Simulation summary

Crystal; Symmetry; Case; Functional; Calculated minimum direct band gap [eV]
HfGeO4; P-4m2, #115; P = 3 GPa; PBEsol; 1.050
BaBiO2Br; I4mm, #107; under uniaxial strain of +2% in the [110] direction, other dimensions fixed; HSE06@PBE; 3.611
thortveitite-type Y2Si2O7; -; -; HSE06; 6.660
HfSnO4; R-3m, #166; P = 7.5 GPa; PBEsol; 2.884